1. ZrCuGaGe in P4/nmm, neutral germanium vacancy defect, periodic cell with 32 atoms: optPBE-vdW electronic DOS in a window of about ±0.4 eV centered on the Fermi energy 0.552 states/eV per atom
2. Ca2CoTeO6 in P21/c, (010) surface, 8.4 Å film: WC (remark: doubtful: it includes the strain energy of another functional's geometry) surface energy per unit area 0.84 J m⁻²
3. PtAu3In2 in C2/m, (100) slab, 19.0 Å thick layer: r²SCAN average nearest-neighbor distance 2.756 Å, distance between the top and bottom atomic planes of the slab 18.13 Å, smallest interatomic separation 2.699 Å
4. Cd4Se3Te in Pm, neutral Cd vacancy (site 2 of 4), 32-atom cell: HSE calculated largest spacing between adjacent energy levels near the Fermi level 1.504 eV, calculated gap between the highest occupied and lowest unoccupied levels 0.000 eV
5. Ti4Zn in I4/mmm, neutral Ti vacancy (next to 8 Ti and 4 Zn), 25-atom cell, Ti-rich: DFT-LDA (remark: doubtful: it includes the strain energy of another functional's geometry) defect formation energy 2.24 eV
6. MgPb2Sn2S5 in R3m, (11-20) slab, 8.0 Å thick layer: HSE calculated energy band gap 2.12 eV
7. Cs2PdH2 in I4/mmm, neutral hydrogen vacancy defect, relative to the pure elements, supercell of 25 atoms: HSE (remark: doubtful: it includes the strain energy of another functional's geometry) defect formation energy 1.46 eV
8. MgCo4Ga3 in R-3m, (11-20) slab, 4.0 Å thick layer: GGA-PBEsol average nearest-neighbor distance 2.431 Å, distance between the top and bottom atomic planes of the slab 3.450 Å, smallest interatomic separation 2.369 Å